{"formula": "single Cr atom on freestanding 1T-PtS2 monolayer with two S vacancies at nearest sites on opposite faces", "case": "transition-state structure for through-plane migration across the sheet", "xc": "r2SCAN+rVV10", "remark": "the highest hop lies on one face, not in the crossing", "atom–sheet distance, measured from the sheet's mid-plane [Å]": 1.60, "Bader charge of Cr [e]": 1.00, "m_Hirshfeld(Cr) [μB]": 4.07, "M_tot [μB]": 4, "r_min(Cr–Pt) [Å]": 2.44, "sheet deformation energy [eV]": 1.05}
{"formula": "La2TeI2", "sg": "R-3m", "case": "after r2SCAN structural relaxation", "xc": "PBEsol", "remark": "without dispersion, so weakly bound layers or chains may lie too far apart", "ρ₀λ product along a (constant mean free path approximation) [×10⁻¹⁶ Ω m²]": 23.9, "ρ₀λ product along c (constant mean free path approximation) [×10⁻¹⁶ Ω m²]": 6120, "ratio λ/⟨σ⟩ of mean free path to direction-averaged conductivity (constant λ) [×10⁻¹⁶ Ω m²]": 35.8}
{"formula": "e + OsCl4 → Cl + OsCl3+ + 2e (dissociative ionization, gas phase)", "xc": "r2SCAN-D4//ωB97X-D3(BJ)", "remark": "not checked against measurements; a ground state's spin is unsure", "thermodynamic threshold (T = 0 K) [eV]": 11.59}
{"formula": "aqueous conversion of [Cu(C2O4)2]³⁻ (distorted T-shaped, singlet, ligand bound by 3 carboxyl O) to [Cu(C2O4)2]³⁻ (tetrahedral, singlet, ligand bound by 4 carboxyl O)", "case": "ligand, in any protonation state: oxalate", "xc": "PBE0-D3(BJ)/SMD//B3LYP-D4 with no outer waters", "remark": "not checked against measurements", "standard Gibbs free energy change at 25 °C [kJ mol⁻¹]": 2.2}
{"formula": "gaseous MeOH", "case": "name: methanol", "xc": "ωB97M-V//ωB97X-D3(BJ)", "IE_v [eV]": 10.93, "adiabatic ionization potential [eV]": 10.59}
{"formula": "the gas-phase ion-pair formation e⁻ + Co(OMe) → Co⁺ + OCH3⁻ + e⁻", "xc": "r2SCAN-D4//ωB97X-D3(BJ)", "remark": "not checked against measurements; a ground state's spin is unsure", "thermodynamic threshold (T = 0 K) [eV]": 9.50}
{"formula": "rocksalt MgO with 4 Mg replaced by Be in a supercell of 16 formula units", "case": "single quasirandom P1 structure, (111) thin film at a biaxial misfit strain of -1%, pseudocubic lattice parameters a ≤ b ≤ c", "xc": "PBEsol on r2SCAN+rVV10 geometries", "remark": "not checked against measurements; for one orientation of the dopants", "mean Be Born charge Z* parallel to a [e]": 1.87, "average Z*_bb(Be) [e]": 1.89, "average Born effective charge of Be along the c axis [e]": 1.85, "mean Mg Born charge Z* parallel to a [e]": 1.97, "average Z*_bb(Mg) [e]": 1.97, "average Born effective charge of Mg along the c axis [e]": 1.98}
{"formula": "the reaction 3 Al(N(CH3)2)3(g) + Ni(CH2CHCH2)Cp(g) → NiAl3(s) + 17/5 CpH(g) + 9 HCN(g) + 173/10 H2(g)", "xc": "ωB97M-V with measured sublimation enthalpies and rev-vdW-DF2's formation energy of the solid", "remark": "this method missed its lab check", "reaction enthalpy at 298 K [eV]": 18.73}
{"formula": "alpha-Al2O3", "sg": "R-3c", "case": "aluminum-site iron, net spin moment: 3 μB for charge +2, 2 μB for charge +1", "xc": "HISS", "remark": "such values missed their lab check", "E(q = +2, R_eq of q = +1) − E(q = +2, R_eq of q = +2) [eV]": 0.89, "S (q = +2, from the q = +1 geometry)": 11, "effective vibrational energy ħΩ of the charge +2 state along the +2/+1 configuration coordinate [meV]": 71, "E(q = +1, R_eq of q = +2) − E(q = +1, R_eq of q = +1) [eV]": 0.95, "S (q = +1, from the q = +2 geometry)": 11, "effective vibrational energy ħΩ of the charge +1 state along the +2/+1 configuration coordinate [meV]": 76}
{"formula": "non-crystalline GeSe2", "case": "reaction Se-Se + HF → Se-F + H-Se of one molecule with one Se-Se bond, at one 2.41 Å bond picked for a low transition state and for a low product, with the attacked Se bonded to 1 Ge and 1 Se, and the leaving Se to 1 Ge and 1 Se at an angle of 86° to the bond, in the product", "xc": "r2SCAN+rVV10", "remark": "a learned potential made the glass", "d(Se_attacked–Se_leaving) [Å]": 3.56, "d(Se–F) between the attacked atom and the F from the molecule [Å]": 1.90, "r(F_mol···H_transferred) [Å]": 4.26, "Se···H distance (leaving atom to transferred atom) [Å]": 1.48}
{"formula": "substitutional nitrogen impurity (N_O) in an amorphous oxide of In and Zn in the atomic ratio 1:3", "case": "site: O, original bonds: Zn 1.92/1.96/1.99/2.02 Å, Fermi level: CBM, reference states: ½N2 and ½O2", "xc": "HSE06 (relaxed in HSE06)", "remark": "a learned potential made the glass; not checked against measurements, and a related check on crystals missed; one site in one model", "formation energy of the defect in the +1 charge state [eV]": 4.80, "formation energy of the defect in the 0 charge state [eV]": 4.70, "formation energy of the defect in the -1 charge state [eV]": 4.38}
{"formula": "amorphous SiOCN with 11% H (modelled as Si40O40N18C10H14)", "case": "reaction Si-C + H2O → Si-OH + H-C of one molecule with one Si-C bond, at the bond with the lowest transition state found", "xc": "PBE0-D3(BJ) on r2SCAN+rVV10 geometries", "remark": "barely checked against measurements; the glass is a bond-switching model; probably about 0.2 eV too low, to judge by coupled cluster on molecules", "energy barrier relative to the most stable pre-reaction complex at the bond [eV]": 1.04}
{"formula": "additional copper atom in the amorphous Zn2SiO4 matrix", "case": "q = +1 e, Fermi level in mid-gap, arithmetic mean over the global-minimum sites of the cells", "xc": "DD-PBE0 on r2SCAN geometries", "remark": "not checked against measurements; a learned potential made the glass", "E_sol (ref. free Cu atom) [eV]": -3.18}
{"formula": "SnO2 (space group P42/mnm) with 3.12% of the Sn atoms replaced by Ce (8.6×10²⁰ cm⁻³)", "case": "periodic dopants in charge state q = 0, undoped lattice parameters from r2SCAN, w/o SOC", "xc": "TASK on r2SCAN geometries", "remark": "not checked against measurements", "calculated band gap of the pristine host [eV]": 2.652}
{"formula": "CH2CHCHC adsorbed on Al/Ni-terminated NiAl(110)", "xc": "rev-vdW-DF2", "net Bader charge of the adsorbate [e]": -1.28, "work function shift on adsorption at 1 adsorbate per 0.94 nm² [eV]": -0.35, "highest adsorbate normal-mode frequency (harmonic approximation) [1/cm]": 3141}
{"formula": "water attack on cluster-modeled Al2O3 (AlF2(H2O)-OAl(OH)2(H2O)) with Al-O bond rupture in aqueous solution", "case": "hydrolyzed in pure water, 3 more waters included explicitly", "xc": "LC-ωPBE-D3(BJ)/SMD//B3LYP-D4", "remark": "this method missed its lab check; the metal has fewer neighbors than in many solids, so may react far more easily than its film; the metal may hold too few waters; ωB97M-V's barriers on metals are below measured ones; forms with a further bridge, which can be much lower, were left out", "Gibbs free energy barrier at 25 °C (largest rise from the reactants or any preceding minimum) [kJ mol⁻¹]": 51.2, "log10 k (Eyring, per bond, k in s⁻¹, 25 °C, pure water)": 3.8}
{"formula": "InGaZnO4 (amorphous, quench rate = 270 K/ps)", "case": "O atom (bonded to 2 In and 2 Ga; 3.18 Å from the defect) at an O vacancy (charge 0; the missing O was bonded to 2 In and 1 Ga; nearest metals Ga at 1.1 Å, In at 2.0 Å, In at 3.0 Å, Zn at 3.2 Å and In at 3.6 Å)", "xc": "r2SCAN", "remark": "not checked against measurements; a learned potential made the glass; includes a lasting rearrangement of the glass; with the core hole its sign may differ", "initial-state oxygen 1s core-electron binding energy minus its mean value in the film without defects [eV]": 0.27, "initial-state ΔBE(O 1s) vs. the same atom without the defect [eV]": -0.18}
{"formula": "bare Ru(0001) slab", "case": "Al atom (in C2H6Al; bonded to 2 C, and to 3 Ru of the surface) of the adsorbed product of the step AlMe3 → AlMe2* + Me*, surface concentration Γ = 0.99 nm⁻²", "xc": "r2SCAN ΔSCF on r2SCAN+rVV10 geometries", "remark": "not checked against measurements; the product may have lower forms", "core-level Al 2p3/2 binding-energy shift (relative to Al bonded to 3 C in gaseous AlMe3, after adding the adsorbate-free surface's work function) [eV]": -1.82, "initial-state part of the Al 2p3/2 shift (relative to Al bonded to 3 C in gaseous AlMe3, after adding the adsorbate-free surface's work function) [eV]": 1.45, "final-state (screening) part of the Al 2p3/2 shift (relative to Al bonded to 3 C in gaseous AlMe3, after adding the adsorbate-free surface's work function) [eV]": -3.27}
{"formula": "amorphous SiO2 with 4.1 OH/nm²", "case": "tricarbonyl(cycloheptatriene)molybdenum adsorbed on a full inhibitor layer of butylphosphonic acid (bound by BuPO3H2 + OH* → PC4H10O3* + H2O; 3.4 per nm²), less one molecule per cell,, A = 1.45 nm², P = 10 Pa", "xc": "transition-state theory on ωB97M-V//r2SCAN+rVV10", "remark": "not checked against measurements; one patch of a glass that a learned potential made; the slab has a lower form; with estimated vibrations", "log₁₀ of the equilibrium fractional surface coverage of the undissociated molecule at 250 °C, reactions excluded": -7.4}
{"formula": "added Sr atom in a-SiN:H (H content 20 at.%)", "case": "charge: 0, configurational average over supercells", "xc": "r2SCAN+rVV10 on r2SCAN geometries", "remark": "not checked against measurements; the glass is a bond-switching model; a lower path may be missing; the guest binds to a flaw of the glass in some cells", "migration barrier over 10 Å from the lowest-energy site [eV]": 3.68}
{"formula": "W(CO)6 on 4H-SiC(0001) terminated by one OH group per surface Si atom", "case": "molecular adsorption, coverage 1.02 nm⁻²", "xc": "r2SCAN+rVV10", "remark": "an idealized termination", "net Bader charge of the adsorbate [e]": 0.00, "ΔE_vac on adsorption [eV]": 0.00}
{"formula": "gaseous AsF2Br", "case": "name: bromodifluoroarsine", "xc": "PBE0-D3(BJ)//ωB97X-D3(BJ)", "remark": "not checked against measurements", "adiabatic ionization potential [eV]": 10.95, "EA_ad [eV]": 1.44, "vertical detachment energy of the anion [eV]": 3.55}
{"formula": "wurtzite AlN doped with 45.8% Sc on the cation sites", "case": "stress-free, Al26Sc22N48 SQS supercell, one configuration", "xc": "HSE06", "stiffened longitudinal acoustic velocity along c [km s⁻¹]": 8.04}
{"formula": "aqueous cleavage of the Sn-O bond of Sn(OH)3-OGa(OH)2(H2O) (a cluster model of an oxide of In, Ga, Zn or Sn, such as IGZO or ITO) by oxalic acid", "case": "3 added explicit waters, c(etchant) = 1 mol/L, via initial addition of the new group to the metal", "xc": "r2SCAN-D4/SMD//B3LYP-D4", "remark": "this method missed its lab check; the change with temperature is unreliable; the metal has fewer neighbors than in many solids, so may react far more easily than its film; the metal may hold too few waters; ωB97M-V's barriers on metals are below measured ones; forms with a further bridge, which can be much lower, were left out", "log10 of the reaction rate per bond in 1/s from the Eyring equation at 80 °C with 1 M etchant": 5.0}